Calculated properties

[DFT-r2SCAN] W2C (space group Pbcn): avg. Bader vol. (W) = 14.1 Å^3, avg. Bader vol. (C) = 9.1 Å^3
[DFT-r2SCAN] Sc4As3Se (space group Cmmm): avg. Bader vol. (Sc) = 11.1 Å^3, avg. Bader vol. (As) = 30.0 Å^3, avg. Bader vol. (Se) = 29.3 Å^3
[DFT-r2SCAN] HfAu5 (space group Cmmm): avg. Bader vol. (Hf) = 12.6 Å^3, avg. Bader vol. (Au) = 19.1 Å^3
[DFT-r2SCAN] La3ZnAl2 (space group P4/mmm, #123): avg. Bader vol. (La) = 25.5 Å^3, avg. Bader vol. (Zn) = 26.8 Å^3, avg. Bader vol. (Al) = 30.2 Å^3
[DFT-r2SCAN] LiBa2Cu3O6 (space group Fmmm, #69): avg. Bader vol. (Li) = 3.4 Å^3, avg. Bader vol. (Ba) = 23.2 Å^3, avg. Bader vol. (Cu) = 11.1 Å^3, avg. Bader vol. (O) = 13.7 Å^3
[DFT-r2SCAN] La3RuAg2 (space group Immm): avg. Bader vol. (La) = 25.1 Å^3, avg. Bader vol. (Ru) = 31.1 Å^3, avg. Bader vol. (Ag) = 33.7 Å^3
[DFT-r2SCAN] Ba7In13 (space group P-3m1, #164): avg. Bader vol. (Ba) = 30.4 Å^3, avg. Bader vol. (In) = 33.4 Å^3
[DFT-r2SCAN] NaBaY(BO3)2 (space group R-3, #148): avg. Bader vol. (Na) = 9.7 Å^3, avg. Bader vol. (Ba) = 24.0 Å^3, avg. Bader vol. (Y) = 12.3 Å^3, avg. Bader vol. (B) = 1.6 Å^3, avg. Bader vol. (O) = 16.5 Å^3
[DFT-r2SCAN] AgMg5O6 (space group C2/m, #12): avg. Bader vol. (Ag) = 13.8 Å^3, avg. Bader vol. (Mg) = 4.6 Å^3, avg. Bader vol. (O) = 13.8 Å^3
[DFT-r2SCAN] CaLa8Co2 (space group C2/m, #12): avg. Bader vol. (Ca) = 21.5 Å^3, avg. Bader vol. (La) = 35.7 Å^3, avg. Bader vol. (Co) = 25.8 Å^3
[r2SCAN+rVV10] lanthanum oxyiodide (space group P4/nmm, #129): avg. Bader vol. (La) = 20.1 Å^3, avg. Bader vol. (O) = 13.4 Å^3, avg. Bader vol. (I) = 45.3 Å^3
[DFT-r2SCAN] Y4AuS3 (space group Cmmm): avg. Bader vol. (Y) = 15.4 Å^3, avg. Bader vol. (Au) = 34.4 Å^3, avg. Bader vol. (S) = 27.9 Å^3
[DFT-r2SCAN] LaMgAu4Al2 (space group R-3m): avg. Bader vol. (La) = 21.9 Å^3, avg. Bader vol. (Mg) = 5.2 Å^3, avg. Bader vol. (Au) = 27.6 Å^3, avg. Bader vol. (Al) = 9.8 Å^3
[r2SCAN+rVV10] BaAgBiSe3 (space group P21/m, #11): avg. Bader vol. (Ag) = 19.8 Å^3, avg. Bader vol. (Ba) = 27.5 Å^3, avg. Bader vol. (Bi) = 23.0 Å^3, avg. Bader vol. (Se) = 33.7 Å^3
[DFT-r2SCAN] MnPt8Cu2 (space group C2/m, #12): avg. Bader vol. (Mn) = 9.4 Å^3, avg. Bader vol. (Pt) = 16.3 Å^3, avg. Bader vol. (Cu) = 10.3 Å^3
[r2SCAN+rVV10] Bi3OTe3 (space group P63/m, #176): avg. Bader vol. (Bi) = 27.4 Å^3, avg. Bader vol. (O) = 15.5 Å^3, avg. Bader vol. (Te) = 41.9 Å^3
[DFT-r2SCAN] YSc4As5 (space group Immm, #71): avg. Bader vol. (Y) = 14.8 Å^3, avg. Bader vol. (Sc) = 11.3 Å^3, avg. Bader vol. (As) = 30.8 Å^3
[DFT-r2SCAN] V5GaSi2 (space group I4/mcm): avg. Bader vol. (V) = 11.0 Å^3, avg. Bader vol. (Si) = 17.8 Å^3, avg. Bader vol. (Ga) = 15.9 Å^3
[DFT-r2SCAN] Zr5Sn (space group Cmmm, #65): avg. Bader vol. (Zr) = 21.1 Å^3, avg. Bader vol. (Sn) = 30.9 Å^3
[DFT-r2SCAN] BaRuOF4 (space group Pbcm, #57): avg. Bader vol. (Ba) = 23.1 Å^3, avg. Bader vol. (Ru) = 10.6 Å^3, avg. Bader vol. (O) = 12.1 Å^3, avg. Bader vol. (F) = 13.3 Å^3
[r2SCAN+rVV10] CsAgSnBr6 (space group P312): avg. Bader vol. (Cs) = 39.5 Å^3, avg. Bader vol. (Ag) = 20.0 Å^3, avg. Bader vol. (Sn) = 14.7 Å^3, avg. Bader vol. (Br) = 38.6 Å^3
[DFT-r2SCAN] ScTiSe3 (space group C2/m, #12): avg. Bader vol. (Sc) = 10.6 Å^3, avg. Bader vol. (Ti) = 10.5 Å^3, avg. Bader vol. (Se) = 30.8 Å^3
[DFT-r2SCAN] BaAu4In2 (space group I4/mcm): avg. Bader vol. (Ba) = 28.1 Å^3, avg. Bader vol. (Au) = 23.9 Å^3, avg. Bader vol. (In) = 20.3 Å^3
[r2SCAN+rVV10] CrCl2F4 (space group C2/m, #12): avg. Bader vol. (Cr) = 7.1 Å^3, avg. Bader vol. (Cl) = 22.2 Å^3, avg. Bader vol. (F) = 13.6 Å^3